Computed values

Q: What does DFT-r2SCAN give for an O atom (bonded to 2 Ga and 2 Zn; 2.97 Å from the defect) at an O vacancy holding one H (charge +1; as H on metal; the missing O was bonded to 2 Ga and 2 Zn; nearest metals Zn at 1.8 Å, Ga at 1.9 Å, Ga at 2.4 Å, Zn at 2.4 Å and Ga at 3.5 Å) in amorphous In-Ga-Zn oxide (In:Ga:Zn = 1:3:6) (remark: not checked against measurements; a learned potential made the glass; without the cell's charged background, about 0.2 eV higher per unit of positive charge; with the core hole its sign may differ)?
A: The initial-state oxygen 1s core-electron binding energy minus its mean value in the film without defects is 1.16 eV and the O 1s BE shift (initial state only, same atom, defective minus pristine) is 0.11 eV.

Q: What does ωB97M-V/C-PCM//B3LYP-D4 give for the aqueous oxidation of the Si-Si bond of SiF3-SiH2OH (a cluster model of silicon) by HO2⁻ (3 further explicit waters, etchant at 1 mol/L, multistep oxidation) (remark: this method missed its lab check)?
A: The free energy of activation ΔG_act (25 °C, max. rise from reactants or any prior minimum, even off-path) is 67.6 kJ/mol and the log10(k_Eyring/s⁻¹) per bond at 25 °C with 1 mol/L etchant is 0.9.

Task: estimate the r2SCAN on PBEsol geometries result for Cu randomly substituted for Al in Al in Fm-3m (defect-to-lattice-site ratio 25.0:100).
Answer: N(E_F) 0.32 states/(eV atom)

Task: estimate the harmonic transition-state theory on optB88-vdW//rev-vdW-DF2 result for the reaction Rh(EtCp)(cod)* → Rh(EtCp)* + cod* on Rh(111) precovered with 5.7 CO per nm² (1.57 nm² cell, cod: 1,5-cyclooctadiene) (remark: the same calculation in rev-vdW-DF2 missed its lab check on clean surfaces' barriers; the barrier may be too high, as the path starts above the reactants' lowest state; DFT didn't follow the whole path; may be too fast, as any rise to the separated fragments isn't counted).
Answer: decadic logarithm of the forward rate coefficient in s⁻¹ at 200 °C -5.6, decadic logarithm of the forward rate coefficient in s⁻¹ at 300 °C -2.4 and decadic logarithm of the forward rate coefficient in s⁻¹ at 400 °C -0.1

Task: estimate the HISS result for a Ga-site vacancy with H added, near the interface of Al2O3 on GaN(0001) (depth 3.4 Å in the GaN, Ga-polar (0001) face against Al2O3, interface 1) (remark: one site in one model; the defect moves or rebonds away from this site; includes a wider rearrangement of the stack; not checked against measurements).
Answer: defect passivation energy with a reservoir of H2 molecules and a mid-gap Fermi level in GaN (negative for an exothermic reaction) -2.16 eV

Task: estimate the DFT-HSE06 result for an O vacancy near the interface of a-Al2O3 on In2O3(001) in the bixbyite (Ia-3) structure (0.1 Å into the bixbyite In2O3 from interface 2, at a site bonded to 1 Al + 2 In) (remark: one site in one model).
Answer: net spin magnetic moment in charge state +1 1 μB, minimum In–In distance across the vacancy (q = +1) 3.61 Å and max. Hirshfeld spin per atom (In, q = +1) 0.25 μB

Q: What does r2SCAN+rVV10 give for the etch step F2(g) → F (on 1 O) + F (on 1 Sn) (F2 breaking its F-F bond) on bare rutile SnO2(110) (1.29 nm² cell) (remark: sensitive to the slab's thickness; charges from the smooth valence density)?
A: The net charge of the gas-derived atoms from Bader analysis of the adsorbed product state is -0.86 e.

Q: What does HSE06 on r2SCAN geometries give for a Ga atom (bonded to 4 O; 3.81 Å from the defect) at an O vacancy (charge +2; the missing O was bonded to 1 In and 1 Ga; nearest metals In at 2.3 Å, Zn at 2.9 Å, Ga at 3.1 Å, In at 3.2 Å and In at 3.3 Å) in a-InGaZnO4 (cooling rate 3 K/ps) (remark: such values missed their lab check; a learned potential made the glass; includes a lasting rearrangement of the glass; the sign means little, as η is near 1)?
A: The ⁷¹Ga quadrupolar coupling constant C_Q is 14.1 MHz.

Task: estimate the rev-vdW-DF2 result for the band of the wag of H bonded to Hf and Si (mixed with the bend of OH bonded to two Hf; the lower in wavenumber of 2 such; one mode per cell) at the reacting site after the step O-H* + SiH3(NSi2H6) → O-SiH3* + disilazane on (-111) facet of monoclinic HfO2 hydroxylated to 2.3 terminal and 2.3 bridging OH sites per nm² (1.3 nm² per periodic cell) (remark: such values missed their lab check in r2SCAN+rVV10; the product may have lower forms).
Answer: harm. freq. 815 cm^-1

Task: estimate the ωB97X-D3(BJ) result for the transition state of the gas-phase protolysis NiCp2 + CH3C(O)OH → Ni(CH3C(O)O)Cp + CpH (triplet path).
Answer: H···C separation in the nascent bond 1.37 Å and Mayer bond index for the forming H-C bond 0.50

Q: What does DFT-r2SCAN give for interstitial hydrogen in amorphous gallium tin zinc oxide (Ga:Sn:Zn = 1:2:4) (charge: -1, H–Zn bond: 1.73 Å, H–Sn bond: 1.86 Å, nearest O to H: 2.39 Å) (remark: a learned potential made the glass; this method's wavenumbers just missed their lab check)?
A: The wavenumber of the stiffest harmonic H mode is 1362 cm^-1 and the Q_B(H) is -0.39 e.

Q: What does DFT-r2SCAN give for the recoil ejection of CuO from the surface of initially clean Cu(111) with 1.5 O atoms added per nm² (kick along the outward normal to the group CuO as a whole with ligands that it shared with its neighbours, which has 9 Cu-Cu and 2 O-Cu bonds to the surface and whose Cu lies 1.09 Å below the highest atom, 0.66 nm² cell at 0 K)?
A: The pre-kick average length of its Cu-Cu surface bonds is 2.56 Å, the mean O–Cu anchoring bond length, pre-kick is 1.88 Å, the Cu-O bond length within the group before the kick is 1.88 Å, the Q_Bader(group) before recoil is -0.75 e, the q(Cu) of the kicked atom (Bader partitioning, before recoil) is 0.24 e and the average Bader charge on the bonded Cu neighbours prior to recoil is 0.06 e.

Task: estimate the DD-PBE0 on r2SCAN geometries result for interstitially incorporated Rh in amorphous TeO2 (q = -1 e, Fermi level in mid-gap, arithmetic mean over the global-minimum sites of the cells) (remark: not checked against measurements; a learned potential made the glass).
Answer: dissolution energy with respect to a free Rh atom -3.44 eV

Q: What does ωB97M-V/SMD//B3LYP-D4 give for Si-N bond breaking in silicon nitride (modeled by the cluster Si(NH2)3-NHSiH3) by an aqueous etchant of HF plus H3PO4 (3 extra explicit H2O, [preassociated etchant] = 1 M, associative mechanism) (remark: this method missed its lab check)?
A: The relative Gibbs energy of TS3 at 25 °C (Si-O bond formation and H transfer, separated reactants = 0) is -46.2 kJ/mol, the Gibbs free energy of the third intermediate (adduct) relative to the separated reactants at 25 °C is -129.1 kJ/mol and the fourth transition-state free energy with respect to infinitely separated reactants (hydrogen transfer, 25 °C) is -111.6 kJ/mol.

Task: estimate the HISS result for a normal near-interface Zr-O bond in the o-Hf0.5Zr0.5O2(100) on a-SiO2 system (0.6 Å into the orthorhombic Hf0.5Zr0.5O2 from interface 1, total charge 0, reaction: Zr-O + H2O → Zr-OH + H-O) (remark: one path at one site in one model; not checked against measurements).
Answer: reaction energy -0.47 eV

Q: What does DFT-r2SCAN give for GaSb (F-43m) with C replacing 3.12% of the Ga atoms (5.5×10²⁰ cm⁻³) (neutral dopants in a periodic supercell, undoped r2SCAN+rVV10 lattice parameters)?
A: The mean stress-free linear lattice strain is -0.417 % and the dopant lattice expansion coefficient β = (Δa/a)/N is -7.59 Å³.

Q: What does optB88-vdW//rev-vdW-DF2 give for the reaction Ru(acac)2(CO)2* → Ru(acac)2(CO)* + CO* on Ru(0001) precovered with 3.8 NH per nm² (1.59 nm² cell, acac: acetylacetonate) (remark: the same calculation in rev-vdW-DF2 missed its lab check on clean surfaces' barriers; any barrier to entering the layer is left out)?
A: The energy of the activated complex relative to the reactant in the gas phase is -2.19 eV.

Task: estimate the DFT-r2SCAN result for Si substituting for W at the coincidence interface of tetragonal WSi2(110) with Ti-terminated TiN(111) (antisite areal density 1/0.71 nm⁻², 4:9 coincidence-site supercell, twisted by 0.2°, with 1.2% and 0.4% strain on TiN) (remark: this method missed its lab check; an idealized interface, with no sites tried inside the TiN; the conductor would break within itself first).
Answer: per-antisite change in the ideal work of separation (Rice–Wang), TiN fracture surface, negative if embrittling -0.77 eV and ΔW_sep per area (antisite on the TiN fracture surface) -0.17 J/m²

Task: estimate the r2SCAN molecular dynamics result for the recoil ejection of Co from the surface of bare Co(0001) surface (8.514 eV recoil of the topmost Co atom (9 Co-Co bonds to the surface) at 50° to the outward normal, random open azimuth, 0.63 nm² supercell, 0 K, one trajectory).
Answer: kinetic energy of the cobalt atom's motion normal to the surface at 117.78 fs into the trajectory 0.98 eV, kinetic energy of the cobalt atom's motion normal to the surface at 148.63 fs into the trajectory 0.55 eV and kinetic energy of the cobalt atom's motion normal to the surface at 194.07 fs into the trajectory 0.29 eV

Task: estimate the DFT-r2SCAN result for As migration by the interstitial mechanism in rhombohedral LaAlO3 in R-3c (path: the lowest for long-range travel, charge -1) (remark: depends on the cell's size; not checked against measurements).
Answer: barrier height for migration 1.07 eV

Task: estimate the ωB97M-V//r2SCAN+rVV10 result for the reaction O-Mn(iPr-amd)* + HCOOH → O-Mn(O2CH)* + HiPr-amd (co-reactant's ligand exchange; following O-H* + Mn(iPr-amd)2 → O-Mn(iPr-amd)* + HiPr-amd; the grafted Mn is bonded to one O and one OH of the surface; iPr-amd = N,N'-diisopropylacetamidinato) on α-cristobalite SiO2(101) terminated by 4.9 non-geminal single silanol groups per nm² (in-plane supercell area 1.63 nm²) (remark: not checked against measurements).
Answer: E_ads before reaction (negative = bound) -0.74 eV, ΔE_rxn from the separated reactants to the separated products -0.09 eV, reaction energy at the most stable site found, from separated reactants to separated products -0.20 eV, E_rxn with the gaseous product still adsorbed, relative to the separated reactants -1.75 eV and desorption energy of the gaseous product 1.66 eV

Task: estimate the DFT-r2SCAN result for WC in P-6m2 (WC-type, (11-22)[11-2-3] shear, other stress components relaxed).
Answer: volumetric strain at a shear strain of 21% 3.1 %, volumetric strain at a shear strain of 24.5% 3.9 %, volumetric strain at a shear strain of 28% 5.0 %, volumetric strain at a shear strain of 29.8% 5.5 % and volumetric strain at a shear strain of 31.5% 6.4 %

Task: estimate the r2SCAN+rVV10 on rev-vdW-DF2 geometries result for an ordered monolayer of the carboxylic acid C12H24O3 (R-COOH → RCOO* + ½ H2, R = 11-hydroxyundecyl) on pristine Ta(110) (remark: this kind of calculation missed its lab check; at one density or more, a carboxylate has bent over, and binds through its carbon too).
Answer: surface coverage that minimizes the energy per molecule (out of 3.72, 4.35 and 5.21) 3.72 molecules/nm²

Task: estimate the r2SCAN+rVV10 result for a free-standing (111) film of 3 cation layers cut from non-polar orthorhombic (Pbcn) ZrO2 (indexed on a 5.0 × 5.6 × 5.2 Å cell, bare) (remark: not checked against measurements; the Pbcn crystal isn't quite a minimum; it may have no barrier to the lower form; only metastable).
Answer: mean Bader charge of the cations in cation layer 1 from the higher-vacuum-level face 2.63 e, mean Bader charge of the cations in cation layer 2 from the higher-vacuum-level face 2.68 e and mean Bader charge of the cations in cation layer 3 from the higher-vacuum-level face 2.62 e

Q: What does DFT-r2SCAN give for the Ti_Al-H_i complex in wurtzite AlN in P63mc (total magnetic moment 0 μB for q = +2 and 1 μB for q = +1, metastable configuration at q = +2) (remark: one charge is never the lowest (negative U); the pair isn't bound at some charges; such values missed their lab check)?
A: The full width at half maximum of the emission band at 0 K for electron capture at charge +2 is 0.58 eV and the photoluminescence linewidth at 0 K for recombination of a valence-band hole with the defect in charge state +1 is 0.56 eV.

Q: What does LAK on r2SCAN geometries give for a Zn atom (neighbours O at 1.97, 2.10, 2.12 and 2.14 Å; H at 1.65 Å; nearest metal Zn at 2.67 Å; 1.65 Å from the defect) at an O vacancy holding one H (charge -1; as H on metal; the missing O was bonded to 1 In and 3 Zn; nearest metals In at 1.6 Å, Zn at 2.0 Å, Zn at 2.0 Å, Zn at 2.2 Å and Zn at 3.1 Å) in amorphous mixed oxide of indium, gallium and zinc in the atomic proportions 2:1:3 (remark: such values missed their lab check; a learned potential made the glass; it may ionize in a larger cell; metals trap two of the electrons, and in HSE06 such forms are almost never as stable as charge +1)?
A: The ⁶⁷Zn C_Q is -23.9 MHz and the EFG asymmetry parameter η is 0.70.

Q: What does HSE06 ΔSCF on r2SCAN geometries give for an O atom (neighbours Ga at 1.87 Å (which has 4 O), Ga at 1.88 Å (4 O), Ga at 1.91 Å (3 O); 2.73 Å from the defect) at interstitial H (charge -1; as H on metal; nearest metals Ga at 1.6 Å, Zn at 2.2 Å, Zn at 2.8 Å, Ga at 2.9 Å and Ga at 3.0 Å) in amorphous oxide of Ga and Zn in the atomic ratio 5:1 (remark: not checked against measurements; a learned potential made the glass; usually not the lowest form at this charge; without the cell's charged background, about 0.2 eV higher per unit of positive charge)?
A: The O 1s binding energy relative to the average for oxygen in the defect-free film is 0.76 eV.

Q: What does DFT-r2SCAN give for vacancy-compensated In-doped zinc-blende ZnO (In on 8.33% and vacancies on 4.17% of cation sites) (zero pressure, one Zn42In4O48 SQS) (remark: not checked against measurements)?
A: The energy relative to the wurtzite phase is 15.4 meV per formula unit.

Q: What does HSE06 at r2SCAN's lattice give for Be on Ga's site next to Si on Ga's site in zinc-blende GaAs in F-43m (charge 0, Cs symmetry)?
A: The average distance between the defect Be and its 4 neighbouring As atoms in a supercell of 64 lattice sites sampled at a single k-point is 2.297 Å and the average distance between the defect Si and its 4 neighbouring As atoms in a supercell of 64 lattice sites sampled at a single k-point is 2.399 Å.

Q: What does RPBE//rev-vdW-DF2 give for *PtF6 + *Zn → *PtF5 + *ZnF on Pt(111) (remark: a lower minimum lies just before the saddle; no saddle was found on the path; the top lies below the separated reactants or products)?
A: The energy of the highest point on the proposed path relative to the reactants adsorbed separately is -0.28 eV.

Task: estimate the r2SCAN+rVV10 result for a shorted capacitor of polar (Pca21) Hf0.5Zr0.5O2 (001) between O-ended RuO2(100) electrodes (8 cation planes thick, ordered alloy, rutile RuO2 strained to fit the film, abrupt single-domain model, polarization counted from cubic fluorite, with 1 O removed for each outermost cation at its top interface, polarized toward the top interface, planes counted from the interface that the polarization points away from) (remark: not checked against measurements; an electrode reconstructed).
Answer: LDOS at E_F (cation plane 7) 0.0025 per eV per cation and LDOS at E_F (cation plane 8) 0.048 per eV per cation

Task: estimate the RPBE//rev-vdW-DF2 result for the surface reaction SiH2F2* → SiHF2* + H* over ZrSi2(021), Si-terminated, axes c < a < b (remark: not checked against measurements).
Answer: ΔE of reaction with adsorbates at infinite separation -0.99 eV